At the RPBE on r2SCAN+rVV10 geometries level, single Al atom on freestanding pristine monolayer 1T-TiS$_2$ (remark: the same calculation in r2SCAN+rVV10 missed its lab check) shows an adsorption energy at the most stable site, relative to the isolated atom (positive = bound) of 2.95 eV and an energy at the top of the pass-through barrier, relative to the atom far from the sheet of -1.05 eV.
At the PBEsol ΔSCF on r2SCAN+rVV10 geometries level, a Cl atom (bonded to Al; accepting an H bond from O; one of 2 alike) of intact adsorbed AlCl3 on am-InGaZnO$_4$ with a surface OH concentration of 6.9 per nm² (areal coverage of 0.86 per square nanometer) (remark: its lab check passed, but had no case like this; one small patch, and a learned potential made the glass; the surface is metastable, as it has a lower form; a bond of the surface opens) shows an E$_B$(Cl 2p3/2) (adsorbate-free surface E$_{vac}$ = 0, calibrated to one experimental line) of 203.90 eV.
According to HSE, a Si dangling bond (backed by one Ge, one O and one Si) near the interface of HfO$_2$/SiO$_2$ on Si$_{0.75}$Ge$_{0.25}$(001) strained to Si (0.6 Å into the Si0.75Ge0.25 from interface 1, the upper (001) face of Si0.75Ge0.25 against SiO2, total charge 0, reaction: Si• + H2S → Si-SH + H) (remark: one path at one site in one model; the released atom ends up bonded, not free; an end point may not be fully relaxed; the path dips below its end; not checked against measurements) has a total-energy change from initial to final state of 0.02 eV.
According to optB88-vdW//rev-vdW-DF2, H transfer from adsorbed CNH to the Si/Ti-terminated C54-TiSi$_2$(131) surface (unit cell with a < b < c) to give CN* and H* (remark: not checked against measurements) has a reaction energy E$_{rxn}$, non-interacting separate adsorbates of 0.07 eV.
At the HSE level, N on O's site in a stack of amorphous HfO2 between TiN(001) electrodes (8.6 Å from the electrode's outer plane at interface 1, in the amorphous HfO2, at a site bonded to 3 Hf, 8.6×10¹³ per cm²) (remark: one site in one model; not checked against measurements) shows an E$_f$(E$_F$,electrode) relative to molecular N$_2$ and molecular O$_2$ of 3.10 eV.
At the HSE level, hydrogen interstitial (H_i) in amorphous In-Zn oxide with In:Zn = 2:1 (168-atom model no. 5, E$_F$ = E$_{CBM}$, chemical potential from ½H$_2$) (remark: a learned potential made the glass; the activation energy is too high, to judge by measurements) shows an E$_{form}$,min + E$_{mig}$ (long-range), charge +1 of -0.18 eV.
According to DD-r2SCAN, a vacancy–H defect pair (V$_{O}$–H$_{i}$) in β-gallium(III) oxide (C2/m) (O site in a shell of 3 Ga, mean radius 1.91 Å, charge states +3 and +2 with net moments of 0 μB and 1 μB respectively, the +3 state being metastable) (remark: it has rearranged away from the named sites; one charge is never the lowest (negative U); the pair isn't bound at some charges) has a (2+/3+) thermodynamic transition level above the valence band edge of 2.98 eV and a (2+/3+) thermodynamic transition level below the conduction band edge of 2.56 eV.
At the GGA-PBEsol level, an individual copper adatom on a two-monolayer pseudomorphic palladium film on W(110) (remark: the same calculation in r2SCAN+rVV10 missed its lab check on metal adatoms; the added element's arrangement is assumed) shows an adsorption energy relative to the free atom (negative = bound) of -3.588 eV.
At the transition-state theory on r2SCAN+rVV10 level, the etch step *NbCl + *Cl → NbCl2(g) (the Nb is an adatom, and takes Cl from the terrace) on Nb(110) + 3.3 Cl nm⁻² (terrace) (lateral cell area of 1.23 nm²) (remark: not checked against measurements; the products lie above the transition state; the saddle may be that of another motion) shows a lg(k/s⁻¹) for passage over the barrier at 25 °C of 4.8, a lg(k/s⁻¹) for passage over the barrier at 250 °C of 8.3 and a lg(k/s⁻¹) for passage over the barrier at 600 °C of 10.2.
According to r2SCAN+rVV10, w-AlN:In with In at 25% of cation sites (relaxed lattice parameters and positions (zero stress), one Al$_{36}$In$_{12}$N$_{48}$ SQS, no configurational averaging) has an effective coordination number of aluminum of 4.0, an average first-shell bond length of Al of 1.904 Å, an effective coordination number of indium of 4.0, an average first-shell bond length of In of 2.124 Å, an effective coordination number of nitrogen of 3.7 and an average first-shell bond length of N of 1.933 Å.
According to harmonic transition-state theory on RPBE//rev-vdW-DF2, the decomposition of the NH adsorbate to H and N adatoms on ruthenium (10$\bar{1}$1) has a log10 of the forward rate constant in s⁻¹ at 200 °C of 2.4, a log10 of the forward rate constant in s⁻¹ at 300 °C of 4.4, a log10 of the forward rate constant in s⁻¹ at 400 °C of 5.7 and a log10 k$_b$ (s⁻¹ per site, unit coverages) at 300 °C of 2.9.
At the transition-state theory on optB88-vdW//r2SCAN+rVV10 (no better than guessing on published processes) level, the initial uptake of (cyclopentadienyl)tris(dimethylamido)hafnium with no inhibitor on Si(100)-(2×1), with one H on each dimer atom versus amorphous SiO2 with 4.1 OH per nm² (precursor at 10 Pa) (remark: r2SCAN+rVV10 missed its lab check on sticking probabilities; first steps on ideal surfaces, not a film's selectivity; one patch of a glass that a learned potential made; the slab has a lower form; this approach missed its lab check on selectivity) shows a log10(uptake rate on H-terminated Si / uptake rate on SiO$_2$) at 150 °C of -4.8, a log10(uptake rate on H-terminated Si / uptake rate on SiO$_2$) at 250 °C of -5.1 and a log10(uptake rate on H-terminated Si / uptake rate on SiO$_2$) at 350 °C of -5.2.
According to HSE, perovskite CaNiH$_3$ (r2SCAN lattice parameters and atomic positions) has a ballistic-limit conductance per cross-sectional area, current crossing the (001) plane of 0.447 ×10¹⁵ S/m², a ballistic-limit conductance per cross-sectional area, current crossing the (110) plane of 0.554 ×10¹⁵ S/m² and a ballistic-limit conductance per cross-sectional area, current crossing the (111) plane of 0.600 ×10¹⁵ S/m².
According to CCSD(T)//ωB97X-D3(BJ), the gas-phase ion-pair formation e⁻ + CH2SiMe3 → CH3Si(CH2)CH3⁺ + CH3⁻ + e⁻ (parent molecule: trimethylsilylmethyl radical) (remark: not checked against measurements) has a thermodynamic threshold energy at 0 K of 10.02 eV.
At the r2SCAN+rVV10 level, monoclinic (P21/c) ZrO2 with Al on 6.25% of the cation sites, Ge on 3.12% of the cation sites and compensating vacancies on 1.56% of the O sites (stress-free, one quasi-random Zr29Al2GeO63 cell) (remark: not checked against measurements) shows a tr(ε$_∞$)/3 of 4.74.
At the LAK on r2SCAN geometries level, an O atom (bonded to 3 In and 1 Ga; 3.34 Å from the defect) at interstitial H (charge -1; as a hydroxyl; nearest metals In at 2.6 Å, In at 2.8 Å, Zn at 2.8 Å, In at 2.9 Å and Zn at 3.0 Å) in amorphous In-Ga-Zn oxide (In:Ga:Zn = 4:2:3) (remark: such values missed their lab check; a learned potential made the glass; it may ionize in a larger cell; metals trap two of the electrons, and in HSE06 such forms are almost never as stable as charge +1) shows a ¹⁷O NMR quadrupolar coupling parameter C_Q of 2.44 MHz.
According to a collision-limit estimate on CCSD(T)//PBE0-D3(BJ), the gas-phase reaction GaBr3(PH3) → GaBr3 + PH3 (remark: not checked against measurements) has a maximum possible log10 k∞ at 200 °C, k∞ in s⁻¹ of 10.5, a maximum possible log10 k∞ at 300 °C, k∞ in s⁻¹ of 11.7 and a maximum possible log10 k∞ at 400 °C, k∞ in s⁻¹ of 12.5.
At the ωB97M-V//ωB97X-D3(BJ) level, gaseous WBr4⁻ (quartet, anion of: tungsten tetrabromide) (remark: the doublet is spin-contaminated, so the true gap may differ much) shows a doublet-state electronic energy with respect to the quartet state of 0.39 eV.
At the HSE06 on r2SCAN geometries level, an O atom (bonded to 2 In and 1 Zn; 2.80 Å from the defect) at an O vacancy holding two H (charge +2; as one H on metal and a hydroxyl; the missing O was bonded to 2 In and 1 Ga; nearest metals Ga at 1.8 Å, In at 2.2 Å, In at 2.4 Å, Ga at 3.4 Å and Zn at 3.5 Å) in a-InGaZnO (In:Ga:Zn = 3:1:2) (remark: such values missed their lab check; a learned potential made the glass) shows a ¹⁷O NMR quadrupolar coupling parameter C_Q of 5.43 MHz.
At the r²SCAN level, an O atom (neighbours In at 2.08 Å (which has 4 O), In at 2.10 Å (6 O), In at 2.12 Å (6 O); 3.67 Å from the defect) at interstitial H (charge -1; as H on metal; nearest metals In at 1.8 Å, Zn at 1.8 Å, In at 3.0 Å, Zn at 3.1 Å and Zn at 3.2 Å) in amorphous In-Ga-Zn oxide (In:Ga:Zn = 2:1:2) (remark: such values missed their lab check; a learned potential made the glass; usually not the lowest form at this charge) shows a ¹⁷O NMR quadrupolar coupling parameter C_Q of 4.65 MHz and a η (EFG) of 0.46.
According to B3LYP-D4/C-PCM, cleavage of the Si–O bond in Si(CH$_3$)$_2$F-OSiH$_3$, a molecular model of low-k organosilicate glass, by the HF$_2$⁻ ion in water (3 extra explicit H2O, [etchant] = 1 M, associative pathway) (remark: this method missed its lab check) has a Gibbs free energy rise ΔG (25 °C, between the two barrier-defining points of ωB97M-V) of 78.3 kJ/mol.
According to harmonic transition-state theory on r2SCAN+rVV10//rev-vdW-DF2, the surface reaction BCl* + H* → HCl* + B* on the Ir(111) surface (remark: the same calculation in rev-vdW-DF2 missed its lab check on barriers; only an estimate, as no saddle converged) has a log10 of the site-normalized forward rate constant in s⁻¹ at unit coverages, 200 °C of -8.0, a log10 of the site-normalized forward rate constant in s⁻¹ at unit coverages, 300 °C of -4.3, a log10 of the site-normalized forward rate constant in s⁻¹ at unit coverages, 400 °C of -1.7 and a log10 k$_b$ (s⁻¹ per site, unit coverages) at 300 °C of 10.5.
At the r²SCAN level, an O atom (neighbours Ga at 1.81 Å (which has 4 O), Zn at 1.94 Å (5 O), Zn at 2.10 Å (4 O); 3.42 Å from the defect) at interstitial H (charge -1; as H on metal; nearest metals Zn at 1.8 Å, In at 1.9 Å, Zn at 2.8 Å, Ga at 3.0 Å and Zn at 3.2 Å) in a-InGaZnO (In:Ga:Zn = 1:2:1) (remark: such values missed their lab check; a learned potential made the glass; usually not the lowest form at this charge; includes a lasting rearrangement of the glass; the sign means little, as η is near 1) shows a ¹⁷O NMR quadrupolar coupling parameter C_Q of 3.99 MHz and a η (EFG) of 0.90.
According to B2GP-PLYP-D3(BJ)//ωB97X-D3(BJ), Br atom loss from gaseous MnBr$_3$ to form MnBr$_2$ (remark: not checked against measurements) has a bond dissociation energy at 0 K of 0.95 eV.
At the r2SCAN + Boltzmann transport with a constant mean free path level, YAl2Si2 (P-3m1) (r2SCAN structure) (remark: this method missed its lab check; so anisotropic that a polycrystal's value can lie far from the mean) shows an ordinary Hall coefficient for B ∥ a and ω$_{cτ}$ ≪ 1 at 295 K (R$_H$ < 0 for electrons) of -7.70 ×10⁻¹⁰ m³/C, a 295 K low-field ordinary Hall coefficient (B along c, electrons negative, holes positive) of -2.43 ×10⁻¹⁰ m³/C and an ordinary R$_H$ at 295 K (low-field limit, directional average, negative if electron-like) of -5.94 ×10⁻¹⁰ m³/C.
At the HSE06 ΔSCF on r2SCAN+rVV10 geometries level, a Cl atom (bonded to Ge of the surface) of reacted BCl3 (split into BCl2 (on Ge) and Cl (on Ge)) on bare Ge(100) p(2×2) surface with tilted dimers (areal coverage of 0.78 per square nanometer) (remark: its lab check passed, but had no case like this; other products may be lower) shows an E$_B$(Cl 2p3/2) (adsorbate-free surface E$_{vac}$ = 0, calibrated to one experimental line) of 203.03 eV.
According to B2GP-PLYP-D3(BJ)//ωB97X-D3(BJ), the gas-phase dissociative electron attachment e⁻ + Se(iPr) → Se + iPr⁻ (remark: not checked against measurements) has a thermodynamic threshold energy at 0 K of 2.85 eV.
At the PBEsol + Boltzmann transport with a constant relaxation time level, Ag$_5$Pb$_2$O$_6$ (P$\bar{3}$1m) (r2SCAN lattice parameters and atomic positions) (remark: the same calculation in r2SCAN missed its lab check on Hall coefficients for a constant mean free path) shows an ordinary Hall coefficient for B ∥ a and ω$_{cτ}$ ≪ 1 at 295 K (R$_H$ < 0 for electrons) of -5.17 ×10⁻¹⁰ m³/C, a 295 K low-field ordinary Hall coefficient (B along c, electrons negative, holes positive) of -13.0 ×10⁻¹⁰ m³/C and an ordinary R$_H$ at 295 K (low-field limit, directional average, negative if electron-like) of -7.78 ×10⁻¹⁰ m³/C.
At the r2SCAN with a full core hole level, an O atom (neighbours Zn at 1.90 Å (which has 4 O), Zn at 2.04 Å (5 O), In at 2.09 Å (5 O), Zn at 2.22 Å (5 O)) in amorphous In-Zn-O with In:Zn = 1:3 (defect-free, melt-quenched sample 2, broadened by 1 eV, energy scale aligned to the experimental peak of ZnO) (remark: not checked against measurements; a learned potential made the glass) shows a peak absorption cross section at the oxygen K edge (1st peak out of 2) of 1.07 Mb and a σ$_{abs}$ at O K-edge peak 2 of 2 of 0.74 Mb.
At the transition-state theory on r2SCAN+rVV10 level, the reaction O-[C5H13O2Si]* + MoO2Cl2 → O-MoO2Cl* + [C5H13O2Si]Cl at a full inhibitor layer of trimethoxy(propyl)silane (bound by Si(nPr)(OMe)3 + H* → SiC5H13O2* + CH4O; 1.6 per nm²), less one molecule per cell, on amorphous Ta2O5 with 4.7 OH per nm² (1.27 nm² cell, gas at 10 Pa) (remark: not checked against measurements; an unconfirmed saddle; one patch of a glass that a learned potential made; the slab has a lower form; with estimated vibrations) shows a log10 of the attempt frequency for reaction from the adsorbed state in s⁻¹ at 400 °C of 13.2 and a log10 of the first-order rate constant for reaction of the adsorbed species, in s⁻¹, at 400 °C of -1.6.
According to HSE06 on r2SCAN+rVV10 geometries, co-substituted antipolar Pbca-HfO$_2$ with Sc at a cation fraction of 3.12% and F at an anion fraction of 1.56% (relaxed lattice parameters and positions (zero stress), one Hf$_{31}$ScO$_{63}$F SQS, no configurational averaging) (remark: not checked against measurements) has an offset of the highest occupied level from that of the polar Pca2_1 phase, aligned at the anions of -0.12 eV and a conduction-band-minimum shift from the polar Pca21 phase's value, anion-aligned of -0.19 eV.
According to r2SCAN ΔSCF on HSE06 geometries, a Zn atom (bonded to 4 O at 1.93 to 2.13 Å; 6.9 Å into the amorphous InGaZn4O7 from the interface) in a stack of all-amorphous HfO$_2$-on-InGaZn$_4$O$_7$ stack (remark: atoms' shifts narrowly missed their lab check; one small model of the interface) has an E$_B$ − ⟨E$_B$⟩ for Zn 2p (average taken inside the amorphous InGaZn$_4$O$_7$) of -0.16 eV.